Relaxed structures from a DFT study of W substituting for Al at the coincidence interface of NiAl(110) with O-terminated α-quartz SiO2(0001)

They can include metastable forms and reference structures, such as a clean host or a free molecule. Learned potentials proposed many of the starting structures, and made any amorphous part.

A periodic cell (Al92Ni92O96Si40), relaxed in r2SCAN with the first 54 atoms held:
320
Lattice="8.5906 0 0 0 20.2483 0 -0.2055 -1.1179 22.9978" pbc="T T T"
Al 0.323 1.729 0.011
Al 5.979 9.548 0.025
Al 0.394 13.598 -0.001
Ni 4.376 11.595 0.145
Ni 4.623 15.631 0.084
Ni 7.573 15.771 0.084
Al 6.074 5.73 0.183
Ni 1.766 19.882 0.2
Ni 4.412 19.917 0.238
Ni 7.407 20.069 0.189
Ni 7.306 3.6 0.286
Ni 2.131 4.267 0.263
Ni 1.568 7.398 0.301
Ni 7.726 11.599 0.334
Ni 4.506 3.777 0.377
Ni 7.671 7.635 0.387
Ni 3.167 9.546 0.438
Ni 1.755 11.624 0.533
O 2.204 10.683 20.132
Si 1.721 12.199 20.113
Si 6.151 -0.818 20.418
Si 1.805 7.101 20.401
Si 5.924 9.851 20.381
Si 6.051 14.707 20.443
Si 1.688 17.089 20.406
Si 5.831 4.633 20.533
Si 1.35 2.234 20.606
O 5.475 0.411 21.19
O 1.165 8.38 21.202
O 6.087 8.532 21.294
O 2.344 15.921 21.348
O 1.01 3.581 21.419
O 5.422 11.062 21.354
O 6.557 13.489 21.383
O 5.229 15.69 21.448
O 6.41 18.176 21.432
O 2.326 6.003 21.451
Al 2.36 9.73 21.535
O 0.728 17.831 21.503
O 6.87 3.853 21.569
O 1.46 12.817 21.64
O 1.416 0.973 21.668
O 4.889 5.296 21.715
Al -0.101 4.444 22.546
Al 3.287 5 22.596
Al 5.874 12.322 22.563
Al 5.809 16.915 22.613
Al 5.644 0.659 22.918
Al 0.334 8.46 22.94
Al 3.006 16.685 22.894
Al 0.069 16.781 22.876
Al 2.833 0.674 22.972
Al 2.891 12.56 22.989
Ni 1.487 14.754 22.977
Ni 4.698 13.736 1.826
Ni 4.66 17.794 1.836
Ni 7.375 17.814 1.773
Ni 7.426 13.741 1.921
Al 3.175 15.749 1.944
Ni 1.737 17.773 1.903
Ni 7.422 1.652 2.003
Al 0.362 3.658 2.034
Ni 7.482 9.666 2.05
Al 0.328 15.74 1.97
Al 6.057 15.764 1.978
Al 0.269 19.825 2.042
Ni 1.721 1.56 2.061
Ni 4.566 1.612 2.071
Ni 4.495 5.675 2.065
Ni 7.556 5.657 2.066
Al 3.199 7.738 2.051
Al 6.007 7.652 2.079
Al 6.047 11.716 2.065
Ni 1.758 13.713 2.097
Al 3.124 19.817 2.12
Al 6.002 19.866 2.057
Al 6.002 3.665 2.202
Ni 1.767 5.704 2.181
Ni 4.723 9.714 2.18
Al 3.269 11.696 2.248
Al 3.115 3.596 2.251
Al 0.373 7.703 2.263
Ni 1.69 9.727 2.307
Al 0.283 11.726 2.316
Al 0.27 17.775 3.919
Al 3.184 17.779 3.942
Al 6.031 13.759 4.049
Ni 1.751 15.756 3.959
Ni 4.62 15.782 3.987
Ni 7.455 15.762 4.003
Al 6.037 17.796 3.962
Al 0.279 1.602 4.085
Al 3.139 1.59 4.131
Al 6.035 1.604 4.103
Ni 7.495 3.63 4.115
Al 6.034 5.642 4.105
Al 0.318 5.652 4.143
Ni 4.607 7.657 4.071
Ni 7.442 7.655 4.098
Al 6.068 9.696 4.145
Al 0.298 13.759 4.113
Al 3.219 13.755 4.083
Ni 1.684 19.816 4.067
Ni 4.6 19.813 4.056
Ni 7.458 19.817 4.054
Ni 1.681 3.621 4.179
Ni 4.591 3.618 4.168
Al 3.162 5.65 4.165
Ni 1.8 7.691 4.161
Al 0.287 9.709 4.206
Al 3.216 9.704 4.186
Ni 1.776 11.724 4.233
Ni 4.667 11.723 4.211
Ni 7.421 11.756 4.213
Ni 1.718 17.809 5.891
Al 0.358 15.759 6.049
Al 3.139 15.77 6.04
Ni 4.572 17.812 5.999
Ni 7.49 17.767 5.983
Ni 4.608 1.625 6.131
Ni 7.49 5.659 6.144
Al 0.31 7.691 6.146
Al 3.203 7.677 6.143
Al 6.027 7.658 6.114
Al 6.03 15.773 6.054
Al 0.284 19.821 6.097
Al 3.134 19.839 6.065
Al 6.041 19.823 6.063
Ni 1.673 1.599 6.174
Ni 7.481 1.599 6.167
Al 0.301 3.642 6.214
Al 3.12 3.626 6.165
Al 6.069 3.618 6.174
Ni 4.611 5.617 6.151
Ni 1.712 5.683 6.184
Ni 1.752 9.727 6.197
Ni 4.644 9.7 6.196
Ni 7.455 9.699 6.155
Al 0.29 11.738 6.234
Al 3.214 11.733 6.209
Al 6.057 11.757 6.243
Ni 1.769 13.721 6.158
Ni 4.618 13.761 6.163
Ni 7.461 13.767 6.175
Ni 4.482 15.811 8.043
Ni 7.589 15.785 8.031
Al 0.355 17.793 7.966
Al 3.081 17.822 7.955
Al 6.026 17.779 7.963
Ni 4.567 19.811 8.016
Al 3.147 1.598 8.094
Al 6.045 1.553 8.143
Ni 4.541 3.618 8.134
Al 6.079 5.637 8.109
Al 3.162 5.658 8.137
Ni 1.801 7.713 8.113
Ni 4.614 7.675 8.145
Ni 7.418 7.68 8.095
Ni 7.467 19.813 8.125
Ni 1.699 -0.39 8.179
Al 0.273 1.601 8.232
Al 0.284 5.712 8.239
Al 0.275 9.711 8.155
Al 3.215 9.705 8.16
Al 6.073 9.717 8.153
Ni 1.794 11.745 8.238
Al 0.362 13.747 8.159
Al 3.215 13.744 8.204
Ni 1.72 3.645 8.304
Ni 7.548 3.634 8.27
Ni 4.637 11.73 8.262
Al 5.967 13.852 8.255
Ni 1.784 15.73 8.301
Ni 7.393 11.792 8.378
Ni 4.543 17.775 9.765
Ni 7.457 17.861 9.794
Ni 6.074 15.867 9.851
Ni 1.818 1.612 10.04
Ni 4.573 1.62 9.977
Ni 1.796 5.678 10.021
Ni 4.661 5.724 9.961
Ni 0.312 7.664 10.011
Ni 4.691 9.675 10.009
Ni 1.716 9.757 9.984
Ni 7.511 13.845 9.958
Ni 1.695 17.852 9.97
Ni 7.365 1.662 10.143
Al 5.968 3.632 10.073
Ni 7.47 9.623 10.059
Ni 1.788 13.671 10.11
Al 3.282 -0.445 10.232
Ni 7.379 5.634 10.154
Al 6.084 7.693 10.224
Ni 5.909 19.751 10.161
Al 0.129 -0.372 10.349
Al 3.248 11.636 10.343
Al 0.243 15.915 10.306
Al 3.153 7.711 10.402
Al 0.304 11.749 10.354
Al 3.283 15.84 10.379
Al 3.245 3.686 10.48
Al 0.378 3.612 10.597
Al 6.046 11.736 10.608
O 4.543 12.359 11.63
O 3.132 14.551 11.658
Al 6.001 17.584 11.677
O 7.601 11.471 11.767
Al 1.042 8.55 11.97
O 0.142 15.34 11.988
Al 5.503 0.888 12.082
O 3.623 4.134 12.243
Al 1.367 18.39 12.216
O 0.278 -0.42 12.293
O 0.638 4.206 12.277
Al 5.269 5.394 12.301
O 7.069 5.589 12.306
O 2.746 8.028 12.287
O 7.083 1.44 12.625
O 4.568 17.194 12.623
Si 3.912 13.516 12.662
O 2.805 19.19 12.807
O 7.207 17.372 12.914
O 4.95 6.874 13.11
O 4.436 1.72 13.164
Si 8.353 5.183 13.203
O 0.412 9.573 13.173
Si 8.075 10.866 13.247
Si 8.188 16.169 13.232
Si 8.251 0.656 13.378
Si 3.984 3.181 13.512
Si 3.784 7.832 13.55
O 5.096 14.277 13.488
Si 3.988 18.375 13.511
O 2.913 12.724 13.7
O 0.979 17.186 13.68
O 0.58 6.505 13.813
O 5.213 19.459 13.774
O 0.764 1.688 13.941
O 5.256 4.199 13.945
O 0.332 12.067 13.937
O 4.378 9.263 14.032
O 6.72 10.476 14.005
O 7.545 15.153 14.326
O 7.631 -0.173 14.644
O 7.769 4.472 14.567
O 2.889 3.104 14.69
Si 1.745 12.195 14.729
O 2.967 7.145 14.757
Si 6.073 14.576 14.766
Si 5.672 9.667 14.913
O 3.355 17.727 14.869
Si 6.15 -0.609 15.114
Si 1.813 17.341 15.137
Si 1.706 2.106 15.181
Si 6.303 4.382 15.217
Si 1.433 6.903 15.172
O 2.022 10.763 15.451
O 6.227 13.169 15.538
O 6.303 8.332 15.59
O 1.612 15.898 15.749
O 2.227 0.72 15.826
O 5.452 15.673 15.788
O 0.951 8.298 15.85
O 1.572 13.283 15.906
O 6.153 18.246 15.891
O 5.458 0.542 15.997
O 5.874 5.719 15.997
O 1.169 18.51 16.022
O 6.157 3.088 16.137
O 5.254 10.707 16.065
O 1.427 5.665 16.204
O 0.964 2.977 16.328
Si 1.54 9.655 16.551
Si 6.069 7.173 16.691
Si 5.713 12.129 16.668
Si 1.564 14.641 16.75
Si 1.722 -0.436 16.832
Si 5.765 16.937 16.755
Si 5.663 1.8 16.974
Si 1.233 4.356 17.13
O 2.829 9.27 17.444
O 4.384 12.675 17.391
O 0.357 10.262 17.482
O 7.392 7.061 17.625
O 4.767 7.501 17.582
O 0.199 14.719 17.611
O 4.43 17.186 17.641
O 2.994 -0.842 17.723
O 0.476 0.092 17.694
O 4.249 2.155 17.672
O 6.919 11.944 17.707
O 2.881 14.776 17.669
O 7.073 16.694 17.675
O -0.126 4.617 17.984
O 6.778 1.428 18.058
O 2.57 4.184 18.061
Si 3.865 8.542 18.437
Si 8.051 11.136 18.512
Si 3.841 13.748 18.454
Si 8.149 15.876 18.547
Si 3.878 18.379 18.596
Si 7.948 5.984 18.691
Si 8.054 0.749 18.753
Si 3.607 3.146 18.77
O 0.812 16.747 19.087
O 4.816 9.597 19.204
O 0.37 12.276 19.238
O 5.121 14.418 19.157
O 5.207 19.074 19.157
O 0.644 6.566 19.442
O 0.201 1.951 19.529
O 4.859 3.87 19.511
O 3.049 7.683 19.552
O 7.331 10.211 19.63
O 2.93 13.103 19.593
O 6.733 5.663 19.705
O 7.593 -0.397 19.786
O 2.96 17.915 19.837
O 2.788 2.306 19.875
O 7.421 15.335 19.869

A periodic cell (Al91Ni92O96Si40W), relaxed in r2SCAN with the first 54 atoms held:
320
Lattice="8.5906 0 0 0 20.2483 0 -0.2055 -1.1179 22.9978" pbc="T T T"
Al 0.323 1.729 0.011
Al 5.979 9.548 0.025
Al 0.394 13.598 -0.001
Ni 4.376 11.595 0.145
Ni 4.623 15.631 0.084
Ni 7.573 15.771 0.084
Al 6.074 5.73 0.183
Ni 1.766 19.882 0.2
Ni 4.412 19.917 0.238
Ni 7.407 20.069 0.189
Ni 7.306 3.6 0.286
Ni 2.131 4.267 0.263
Ni 1.568 7.398 0.301
Ni 7.726 11.599 0.334
Ni 4.506 3.777 0.377
Ni 7.671 7.635 0.387
Ni 3.167 9.546 0.438
Ni 1.755 11.624 0.533
O 2.204 10.683 20.132
Si 1.721 12.199 20.113
Si 6.151 -0.818 20.418
Si 1.805 7.101 20.401
Si 5.924 9.851 20.381
Si 6.051 14.707 20.443
Si 1.688 17.089 20.406
Si 5.831 4.633 20.533
Si 1.35 2.234 20.606
O 5.475 0.411 21.19
O 1.165 8.38 21.202
O 6.087 8.532 21.294
O 2.344 15.921 21.348
O 1.01 3.581 21.419
O 5.422 11.062 21.354
O 6.557 13.489 21.383
O 5.229 15.69 21.448
O 6.41 18.176 21.432
O 2.326 6.003 21.451
Al 2.36 9.73 21.535
O 0.728 17.831 21.503
O 6.87 3.853 21.569
O 1.46 12.817 21.64
O 1.416 0.973 21.668
O 4.889 5.296 21.715
Al -0.101 4.444 22.546
Al 3.287 5 22.596
Al 5.874 12.322 22.563
Al 5.809 16.915 22.613
Al 5.644 0.659 22.918
Al 0.334 8.46 22.94
Al 3.006 16.685 22.894
Al 0.069 16.781 22.876
Al 2.833 0.674 22.972
Al 2.891 12.56 22.989
Ni 1.487 14.754 22.977
Ni 4.701 13.736 1.82
Ni 4.662 17.787 1.836
Ni 7.375 17.816 1.774
Ni 7.428 13.737 1.922
Al 3.174 15.746 1.941
Ni 1.739 17.774 1.906
Ni 7.424 1.647 2.006
Al 0.362 3.653 2.039
Al 3.2 7.733 2.047
Al 0.33 15.738 1.968
Al 6.061 15.761 1.976
Al 0.269 19.821 2.046
Ni 1.721 1.558 2.066
Ni 4.57 1.611 2.08
Ni 4.499 5.673 2.073
Ni 7.556 5.651 2.074
Al 6.009 7.649 2.077
Ni 7.483 9.663 2.051
Al 6.048 11.713 2.065
Ni 1.758 13.705 2.099
Al 3.128 19.815 2.124
Al 6.002 19.863 2.061
Al 6.005 3.661 2.206
Ni 1.768 5.699 2.188
Ni 4.723 9.711 2.184
Al 3.271 11.693 2.247
Al 3.118 3.595 2.255
Al 0.375 7.698 2.263
Ni 1.691 9.724 2.305
Al 0.284 11.719 2.318
Al 0.272 17.767 3.92
Al 3.19 17.772 3.942
Al 6.034 13.749 4.046
Ni 1.754 15.749 3.955
Ni 4.624 15.772 3.978
Ni 7.457 15.754 4
Al 6.038 17.789 3.964
Al 0.28 1.591 4.093
Al 3.144 1.581 4.139
Al 6.039 1.593 4.113
Ni 7.498 3.615 4.128
Al 6.046 5.635 4.112
Ni 4.607 7.648 4.063
Ni 7.444 7.654 4.092
Al 6.068 9.689 4.147
Al 3.222 13.748 4.079
Al 0.299 13.752 4.11
Ni 1.69 19.808 4.076
Ni 4.604 19.806 4.067
Ni 7.457 19.807 4.066
Ni 1.678 3.603 4.183
Ni 4.599 3.61 4.176
Al 0.32 5.645 4.157
Al 3.16 5.637 4.176
Ni 1.808 7.683 4.156
Al 0.295 9.701 4.209
Al 3.217 9.697 4.188
Ni 1.781 11.721 4.235
Ni 4.667 11.713 4.213
Ni 7.423 11.743 4.219
Ni 1.725 17.792 5.886
Al 0.361 15.747 6.042
Al 3.144 15.757 6.033
Al 6.035 15.759 6.048
Ni 4.577 17.8 6.002
Ni 7.489 17.753 5.985
Ni 4.613 1.608 6.145
Ni 4.627 5.6 6.139
Al 0.327 7.696 6.144
Al 3.207 7.665 6.142
Al 6.027 7.654 6.101
Al 0.293 19.801 6.111
Al 3.141 19.821 6.08
Al 6.036 19.806 6.085
Ni 1.677 1.57 6.167
Ni 7.486 1.569 6.172
Al 0.305 3.629 6.249
Al 3.119 3.613 6.174
Al 6.081 3.602 6.192
Ni 1.696 5.684 6.218
Ni 7.511 5.67 6.188
Ni 1.768 9.734 6.202
Ni 4.636 9.691 6.206
Ni 7.457 9.708 6.152
Al 0.299 11.727 6.235
Al 3.216 11.725 6.215
Al 6.056 11.749 6.242
Ni 1.77 13.716 6.153
Ni 4.618 13.75 6.154
Ni 7.469 13.754 6.173
Ni 4.492 15.787 8.029
Ni 7.594 15.762 8.026
Al 0.361 17.769 7.954
Al 3.085 17.793 7.955
Al 6.035 17.76 7.975
Al 3.151 1.568 8.101
Ni 4.543 3.578 8.139
Al 3.199 5.641 8.128
Al 6.067 5.619 8.126
Ni 1.821 7.692 8.13
Ni 4.627 7.671 8.133
Ni 7.427 7.68 8.054
Ni 4.549 19.784 8.062
Ni 7.476 19.786 8.137
Al 6.049 1.515 8.165
Al 0.291 9.687 8.164
Al 3.206 9.698 8.193
Al 6.082 9.717 8.152
Al 0.368 13.729 8.159
Al 3.221 13.723 8.198
Al 5.969 13.83 8.243
Ni 1.722 19.83 8.219
Al 0.287 1.577 8.25
Ni 7.558 3.609 8.335
Ni 1.796 11.728 8.253
Ni 4.64 11.708 8.268
Ni 1.786 15.702 8.289
Ni 1.737 3.634 8.357
W 0.307 5.699 8.379
Ni 7.407 11.776 8.362
Ni 6.084 15.837 9.845
Ni 4.539 17.733 9.766
Ni 7.489 17.824 9.797
Ni 7.505 13.81 9.95
Ni 4.556 1.551 10.005
Ni 4.654 5.698 9.98
Ni 0.291 7.574 10.025
Ni 1.679 9.691 10.03
Ni 4.716 9.653 10.011
Ni 1.686 17.8 9.955
Ni 1.847 1.562 10.063
Al 5.94 3.567 10.087
Ni 1.929 5.654 10.101
Ni 7.489 9.593 10.066
Ni 1.799 13.639 10.108
Ni 7.379 1.624 10.174
Ni 7.322 5.554 10.227
Al 6.104 7.665 10.203
Ni 5.919 19.698 10.175
Al 0.147 -0.397 10.34
Al 3.254 11.598 10.35
Al 0.308 11.732 10.346
Al 0.25 15.855 10.316
Al 3.189 7.718 10.424
Al 3.291 15.795 10.353
Al 3.301 19.721 10.447
Al 3.272 3.612 10.511
Al 0.408 3.597 10.611
Al 6.056 11.714 10.597
O 4.564 12.335 11.63
O 7.617 11.384 11.742
O 3.154 14.527 11.654
Al 6.007 17.504 11.659
O 0.196 15.329 12.021
Al 5.525 0.868 12.097
Al 0.929 8.14 12.154
Al 1.365 18.349 12.179
O 0.329 -0.437 12.316
O 3.634 4.117 12.278
O 0.639 4.199 12.311
Al 5.233 5.387 12.304
O 7.039 5.566 12.325
O 2.749 8.002 12.291
O 2.918 19.191 12.536
O 7.122 1.426 12.591
Si 3.944 13.501 12.654
O 4.622 17.159 12.698
O 7.24 17.373 12.887
O 0.433 9.468 13.125
O 4.484 1.718 13.196
Si 8.343 5.192 13.19
O 4.955 6.857 13.15
Si 8.126 10.778 13.209
Si 8.21 16.172 13.236
Si 8.281 0.652 13.368
Si 4.028 18.42 13.439
Si 4.014 3.17 13.546
Si 3.803 7.848 13.544
O 5.129 14.27 13.474
O 0.601 6.608 13.7
O 2.956 12.713 13.708
O 0.995 17.224 13.679
O 5.237 19.513 13.728
O 0.785 1.696 13.928
O 0.391 11.994 13.867
O 5.277 4.197 13.973
O 4.408 9.279 14.004
O 6.781 10.441 14.015
O 7.56 15.178 14.346
O 7.643 -0.153 14.642
O 7.793 4.579 14.607
O 2.917 3.084 14.72
Si 1.767 12.184 14.706
O 2.964 7.195 14.762
Si 6.083 14.589 14.762
O 3.296 17.931 14.805
Si 5.696 9.667 14.904
Si 6.156 -0.585 15.095
Si 1.819 17.382 15.135
Si 1.714 2.096 15.184
Si 6.32 4.404 15.24
Si 1.433 6.943 15.152
O 2.038 10.768 15.465
O 6.238 13.189 15.547
O 6.293 8.322 15.592
O 1.728 15.908 15.697
O 2.206 0.694 15.815
O 0.928 8.313 15.849
O 5.441 15.691 15.77
O 6.138 18.256 15.846
O 1.543 13.298 15.855
O 5.463 0.556 15.991
O 5.854 5.714 16.042
O 5.271 10.718 16.043
O 6.219 3.086 16.134
O 1.396 5.656 16.112
O 1.144 18.48 16.087
O 0.962 2.975 16.318
Si 1.536 9.667 16.558
Si 6.06 7.179 16.709
Si 5.719 12.137 16.662
Si 1.579 14.656 16.705
Si 5.755 16.959 16.734
Si 1.702 -0.437 16.853
Si 5.67 1.817 16.969
Si 1.23 4.371 17.092
O 2.818 9.262 17.449
O 4.385 12.669 17.387
O 0.352 10.27 17.483
O 0.199 14.783 17.538
O 4.248 2.199 17.636
O 7.388 7.082 17.635
O 4.758 7.506 17.593
O 4.407 17.221 17.598
O 0.455 0.119 17.689
O 6.918 11.95 17.709
O 2.875 14.757 17.657
O 7.053 16.726 17.671
O 2.977 -0.811 17.752
O -0.123 4.644 17.947
O 2.571 4.221 18.022
O 6.752 1.432 18.081
Si 3.86 8.549 18.446
Si 8.048 11.144 18.516
Si 3.84 13.742 18.451
Si 8.142 15.896 18.525
Si 3.871 18.391 18.594
Si 3.598 3.176 18.746
Si 7.95 5.993 18.688
Si 8.039 0.759 18.764
O 0.803 16.754 19.088
O 4.816 9.606 19.201
O 0.372 12.284 19.234
O 5.111 14.42 19.159
O 5.208 19.068 19.155
O 0.652 6.565 19.432
O 0.185 1.958 19.542
O 4.846 3.888 19.504
O 3.052 7.689 19.56
O 7.331 10.214 19.63
O 2.931 13.098 19.593
O 6.741 5.654 19.7
O 7.593 -0.4 19.786
O 2.769 2.325 19.837
O 7.418 15.317 19.834
O 2.963 17.904 19.831

A periodic cell (Al91Ni92O96Si40W), relaxed in r2SCAN with the first 54 atoms held:
320
Lattice="8.5906 0 0 0 20.2483 0 -0.2055 -1.1179 22.9978" pbc="T T T"
Al 0.323 1.729 0.011
Al 5.979 9.548 0.025
Al 0.394 13.598 -0.001
Ni 4.376 11.595 0.145
Ni 4.623 15.631 0.084
Ni 7.573 15.771 0.084
Al 6.074 5.73 0.183
Ni 1.766 19.882 0.2
Ni 4.412 19.917 0.238
Ni 7.407 20.069 0.189
Ni 7.306 3.6 0.286
Ni 2.131 4.267 0.263
Ni 1.568 7.398 0.301
Ni 7.726 11.599 0.334
Ni 4.506 3.777 0.377
Ni 7.671 7.635 0.387
Ni 3.167 9.546 0.438
Ni 1.755 11.624 0.533
O 2.204 10.683 20.132
Si 1.721 12.199 20.113
Si 6.151 -0.818 20.418
Si 1.805 7.101 20.401
Si 5.924 9.851 20.381
Si 6.051 14.707 20.443
Si 1.688 17.089 20.406
Si 5.831 4.633 20.533
Si 1.35 2.234 20.606
O 5.475 0.411 21.19
O 1.165 8.38 21.202
O 6.087 8.532 21.294
O 2.344 15.921 21.348
O 1.01 3.581 21.419
O 5.422 11.062 21.354
O 6.557 13.489 21.383
O 5.229 15.69 21.448
O 6.41 18.176 21.432
O 2.326 6.003 21.451
Al 2.36 9.73 21.535
O 0.728 17.831 21.503
O 6.87 3.853 21.569
O 1.46 12.817 21.64
O 1.416 0.973 21.668
O 4.889 5.296 21.715
Al -0.101 4.444 22.546
Al 3.287 5 22.596
Al 5.874 12.322 22.563
Al 5.809 16.915 22.613
Al 5.644 0.659 22.918
Al 0.334 8.46 22.94
Al 3.006 16.685 22.894
Al 0.069 16.781 22.876
Al 2.833 0.674 22.972
Al 2.891 12.56 22.989
Ni 1.487 14.754 22.977
Ni 4.699 13.73 1.825
Ni 4.661 17.792 1.841
Ni 7.375 17.812 1.77
Ni 7.428 13.735 1.921
Al 3.176 15.744 1.942
Ni 1.738 17.769 1.906
Ni 7.425 1.648 2.011
Al 0.363 3.654 2.037
Al 0.329 15.735 1.968
Al 6.058 15.759 1.976
Al 0.27 19.82 2.047
Ni 1.72 1.557 2.065
Ni 4.57 1.609 2.077
Ni 7.555 5.65 2.07
Ni 4.498 5.67 2.064
Al 6.011 7.647 2.086
Al 3.202 7.732 2.054
Ni 7.482 9.662 2.057
Al 6.047 11.707 2.065
Ni 1.758 13.705 2.096
Al 3.125 19.815 2.123
Al 6.004 19.863 2.061
Al 6.005 3.658 2.204
Ni 1.769 5.7 2.184
Ni 4.723 9.703 2.193
Al 3.269 11.685 2.248
Al 3.115 3.591 2.254
Al 0.371 7.694 2.267
Ni 1.691 9.716 2.31
Al 0.286 11.715 2.318
Al 0.27 17.766 3.919
Al 3.188 17.77 3.942
Al 6.032 13.746 4.046
Ni 1.754 15.75 3.955
Ni 7.459 15.744 3.997
Ni 4.623 15.771 3.983
Al 6.044 17.784 3.962
Al 0.283 1.59 4.094
Al 3.145 1.577 4.14
Al 6.037 1.591 4.112
Ni 7.496 3.615 4.124
Al 0.318 5.64 4.148
Al 6.04 5.632 4.109
Ni 4.614 7.648 4.085
Ni 7.444 7.645 4.11
Al 0.302 13.746 4.111
Al 3.221 13.743 4.077
Ni 1.689 19.808 4.077
Ni 4.605 19.798 4.064
Ni 7.46 19.807 4.067
Ni 1.684 3.61 4.189
Ni 4.596 3.607 4.17
Al 3.167 5.638 4.167
Ni 1.802 7.677 4.165
Al 0.288 9.697 4.214
Al 3.217 9.691 4.196
Al 6.072 9.685 4.161
Ni 1.778 11.709 4.24
Ni 4.667 11.711 4.21
Ni 7.424 11.745 4.214
Ni 1.724 17.791 5.887
Al 0.359 15.742 6.039
Al 3.143 15.752 6.031
Al 6.039 15.753 6.048
Ni 4.583 17.788 5.997
Ni 7.49 17.753 5.983
Ni 4.615 1.596 6.144
Ni 4.626 5.61 6.14
Al 6.035 7.646 6.142
Al 3.208 7.657 6.149
Al 0.295 19.803 6.112
Al 3.143 19.821 6.082
Al 6.038 19.803 6.085
Ni 1.685 1.574 6.177
Ni 7.479 1.568 6.178
Al 0.298 3.62 6.226
Al 3.135 3.607 6.179
Al 6.073 3.599 6.184
Ni 7.489 5.647 6.156
Ni 1.715 5.657 6.18
Al 0.316 7.671 6.154
Ni 1.751 9.708 6.209
Ni 4.644 9.685 6.21
Ni 7.467 9.681 6.18
Al 0.299 11.717 6.239
Al 3.213 11.711 6.215
Al 6.057 11.734 6.241
Ni 1.775 13.709 6.151
Ni 4.615 13.742 6.153
Ni 7.468 13.743 6.168
Al 3.088 17.797 7.946
Ni 4.489 15.789 8.03
Ni 7.598 15.756 8.022
Al 0.363 17.768 7.953
Al 6.039 17.755 7.972
Al 3.16 1.595 8.114
Al 3.181 5.614 8.132
Al 6.063 5.623 8.137
Ni 1.803 7.676 8.104
Ni 7.46 7.659 8.136
Ni 4.556 19.786 8.058
Ni 7.475 19.79 8.143
Al 6.051 1.522 8.183
Al 0.28 1.583 8.24
Ni 4.577 3.599 8.165
Ni 4.598 7.64 8.167
Al 0.298 9.689 8.194
Al 3.194 9.674 8.18
Al 6.079 9.692 8.168
Al 0.368 13.723 8.153
Al 3.223 13.719 8.198
Al 5.969 13.828 8.234
Ni 1.725 19.834 8.209
Ni 1.721 3.622 8.33
Ni 7.529 3.613 8.298
Al 0.303 5.677 8.258
Ni 1.801 11.721 8.261
Ni 4.638 11.698 8.262
Ni 7.405 11.768 8.349
Ni 1.79 15.699 8.276
Ni 6.081 15.839 9.841
Ni 4.537 17.747 9.763
Ni 7.494 17.815 9.794
Ni 7.498 13.808 9.944
Ni 1.704 17.791 9.948
Ni 1.833 1.577 10.047
Ni 4.554 1.58 10.042
Ni 1.858 5.641 10.047
Ni 0.372 7.64 10.047
Ni 4.667 9.661 10.012
Al 5.977 3.599 10.132
Ni 7.382 5.641 10.143
Ni 4.611 5.653 10.065
Ni 7.467 9.602 10.089
Ni 1.726 9.722 10.051
Ni 1.793 13.652 10.102
Ni 7.409 1.626 10.185
Al 6.064 7.696 10.177
Ni 5.929 19.697 10.163
Al 0.164 -0.419 10.333
Al 3.259 11.629 10.348
Al 0.306 11.749 10.331
Al 0.256 15.852 10.308
Al 3.302 -0.507 10.442
Al 3.136 7.7 10.431
Al 3.3 15.796 10.352
W 3.227 3.62 10.463
Al 0.356 3.602 10.586
Al 6.046 11.73 10.569
O 4.571 12.347 11.629
O 7.63 11.312 11.709
O 3.162 14.538 11.661
Al 6.014 17.504 11.655
O 0.198 15.327 12.012
Al 5.579 0.876 12.084
Al 0.963 8.091 12.192
Al 1.394 18.335 12.171
O 0.357 -0.46 12.313
O 3.181 3.691 12.341
O 0.531 4.149 12.306
Al 5.432 5.609 12.256
O 7.18 5.815 12.283
O 2.783 7.998 12.323
O 7.215 1.43 12.487
O 2.937 19.193 12.533
Si 3.951 13.51 12.658
O 4.622 17.146 12.684
O 7.244 17.37 12.886
O 0.442 9.434 13.129
Si 8.373 5.233 13.183
O 5.051 6.982 13.197
Si 8.139 10.748 13.194
Si 8.218 16.171 13.228
Si 8.332 0.664 13.339
O 4.688 1.705 13.32
Si 4.041 18.409 13.433
O 5.141 14.27 13.479
Si 4.012 3.09 13.574
Si 3.833 7.9 13.576
O 0.692 6.593 13.711
O 2.964 12.72 13.712
O 1.007 17.216 13.67
O 5.264 19.481 13.722
O 5.187 4.304 13.802
O 0.406 11.976 13.83
O 0.851 1.692 13.912
O 4.384 9.347 14.044
O 6.796 10.436 14.013
O 7.576 15.177 14.343
O 7.642 -0.095 14.616
O 7.708 4.637 14.555
Si 1.766 12.181 14.694
O 3.025 2.999 14.844
O 3.025 7.196 14.793
Si 6.098 14.596 14.763
O 3.302 17.928 14.799
Si 5.705 9.689 14.917
Si 6.176 -0.585 15.084
Si 6.216 4.447 15.137
Si 1.829 17.366 15.127
Si 1.743 2.067 15.205
Si 1.493 6.935 15.176
O 2.031 10.765 15.459
O 6.283 8.33 15.595
O 6.258 13.2 15.555
O 1.747 15.885 15.673
O 2.196 0.653 15.828
O 1.525 13.286 15.85
O 5.456 15.701 15.766
O 6.193 18.253 15.835
O 0.96 8.299 15.862
O 5.464 0.519 16.01
O 6.077 3.09 15.972
O 5.763 5.725 15.99
O 1.422 5.633 16.111
O 5.306 10.733 16.068
O 1.141 18.444 16.093
O 0.953 2.969 16.296
Si 1.539 9.672 16.562
Si 6.033 7.17 16.689
Si 5.734 12.159 16.675
Si 1.574 14.648 16.695
Si 5.771 16.97 16.727
Si 1.682 -0.469 16.864
Si 5.656 1.834 16.914
Si 1.237 4.35 17.093
O 4.389 12.685 17.383
O 2.821 9.282 17.458
O 0.342 10.27 17.475
O 0.195 14.792 17.525
O 4.259 2.182 17.647
O 7.371 7.028 17.594
O 4.75 7.508 17.597
O 4.413 17.239 17.575
O 0.428 0.102 17.673
O 6.922 11.978 17.733
O 2.863 14.754 17.657
O 7.05 16.731 17.686
O 2.951 -0.823 17.777
O 6.802 1.537 17.995
O 2.575 4.195 18.02
O -0.111 4.628 17.951
Si 3.858 8.555 18.451
Si 8.049 11.147 18.519
Si 3.837 13.748 18.453
Si 8.143 15.895 18.525
Si 3.872 18.386 18.595
Si 8.027 0.793 18.73
Si 7.952 5.981 18.679
Si 3.607 3.16 18.752
O 0.803 16.754 19.089
O 4.817 9.609 19.202
O 0.377 12.285 19.231
O 5.106 14.431 19.16
O 5.204 19.066 19.158
O 0.65 6.577 19.419
O 0.201 1.965 19.524
O 4.85 3.888 19.502
O 3.051 7.691 19.561
O 7.332 10.212 19.628
O 2.935 13.095 19.593
O 6.747 5.649 19.698
O 7.562 -0.357 19.753
O 2.778 2.32 19.85
O 7.422 15.308 19.833
O 2.975 17.884 19.834
